Calculated properties

We ran PBEsol on V₂CoNiSi₂ [P4̄m2, #115] (remark: doubtful) and found that its largest spin moment on one atom is 0.001 μB and its spin polarisation near the Fermi level is 11.29 %. When a two-dimensional structure of Ga₆Te₄SeS [Cm, #8] (2 ML) is calculated with HSE12 (remark: doubtful), the ionization energy is 5.9 eV. When a Sc-for-Y substitution (site 2 of 2) in Y₃BiTe₂ [C2/m, #12] (sublattice concentration 1/15) is calculated with BEEF-vdW, the density of states within about 0.4 eV of the Fermi level is 0.484 states/eV per atom. When a Li-for-Mg substitution (site 2 of 2) in Mg₃ZnO₄ [C2/c, #15] (sublattice concentration 1/12) is calculated with r2SCAN, the substitution energy is 3.3 eV. We ran r²SCAN+rVV10 on neutral antisite Mn on the Zn sublattice in Mn₂ZnC [P6₃/mmc, #194] (32-atom supercell, elemental reference states) and found that its defect formation energy is 0.2 eV. We ran PBEsol+DMFT on a Pt-for-Si substitution in Heusler-type Mn₃Si (sublattice concentration 1/8) and found that its largest lasting moment of a d shell in the paramagnet is 2.083 μB and its largest instantaneous moment of a d shell is 2.615 μB. When Y₅ScCu₄(110) [P4/mmm, #123] (t_film = 7.3 Å) is calculated with HISS, the calculated band gap is 0.0 eV. We ran PBEsol on EuZnSbF(100) [P4/nmm, #129] (t_film = 8.5 Å) (remark: doubtful: the gap is so narrow that the bands may be crossed or inverted) and found that its calculated band gap is 0.1 eV. When an Ag-for-Ir substitution (site 1 of 3) in Ir₅Al [Cmmm, #65] (sublattice concentration 1/30) is calculated with HSE06, the density of states within about 0.4 eV of the Fermi level is 0.611 states/eV per atom. We ran r2SCAN on a Ru-for-Sn substitution in L12 Pt₃Sn [Pm3̄m, #221] (sublattice concentration 1/8) and found that its density of states within about 0.4 eV of the Fermi level is 0.461 states/eV per atom, its spin polarisation near the Fermi level is -13.90 % and its largest spin moment on one atom is 2.793 μB. When W₂MoSiC₄(112̄0) [P3m1, #156] (t_film = 6.2 Å) is calculated with LDA (remark: doubtful: it includes the strain energy of another functional's geometry), the surface energy is 1.7 J/m2. When Rh5NiAl6 [Immm] is calculated with LDA (remark: doubtful: it includes the strain energy of another functional's geometry), the energy of formation is -1.0 eV/atom. We ran HSE06 on SnPb₅S₃Te₃ [Cm, #8] and found that its onset of strong absorption (10 per μm) is 1.736 eV, its reflectance at 589 nm is 49.84 %, its refractive index at 589 nm is 5.479, its extinction coefficient at 589 nm is 1.310, its refractive index at 193 nm is 1.016 and its extinction coefficient at 193 nm is 1.851. When Mg substituting for In (next to 1 As and 3 Sb) in InAlAsSb [P3m1] (1 in 8) is calculated with PBE0-1/3 (remark: doubtful), the net spin moment of the cell is 0.000 μB and the largest spin moment on one atom is 0.000 μB. We ran PBEsol on Li₄CuCl₅ [R3m, #160] and found that its bulk modulus is 31 GPa. We ran HISS+SOC on CsAu₂F₇(001) [C2/c, #15] (t_film = 9.4 Å) and found that its electron affinity is 4.7 eV. We ran rVV10 on a two-dimensional structure of ZrGeSeTe₃ [Cmc2₁, #36] (2 ML) and found that its calculated smallest direct gap is 0.771 eV. We ran PET-MAD-S 1.6 (machine-learned potential) on Sc₂HfIr₃(110) [P4/mmm, #123] (t_film = 6.6 Å) and found that its surface energy is 2.0 J/m2. When Ba₂Sr₆Ca(100) [C2/m, #12] (t_film = 6.2 Å) is calculated with r²SCAN+SOC (remark: doubtful), the density of states within about 0.2 eV of the Fermi level is 1.915 states/eV per atom. When a neutral In monovacancy (site 4 of 5) in In₅Al₃Sb₈ [Pm, #6] (32-atom supercell, elemental reference states) is calculated with LDA (remark: doubtful: it includes the strain energy of another functional's geometry), the defect formation energy is 2.6 eV. When Li2TlAsS4 [I-42m] is calculated with PBEsol, the volume is 22 Å³/atom. When the (100) surface of KCO2H [Cmcm] (11.7 Å film) is calculated with r²SCAN+D3(BJ), the surface energy is 0.4 J/m2. We ran GW (G0W0 from PBEsol) on KRhSe₂(101̄0) [P3̄m1, #164] (t_film = 6.6 Å) and found that its calculated smallest direct gap is 1.141 eV. When Li₂AlGaTe₄ [I4̄, #82] is calculated with PBEsol, the longitudinal speed of sound in a polycrystal is 3.247 km/s, the transverse speed of sound in a polycrystal is 1.679 km/s and the elastic Debye temperature is 181.2 K.